Calculated properties

LiAgP2Se6 [C2], on the lattice of LiAgP2Te6 / DFT-PBE / calculated smallest direct gap 0.818 eV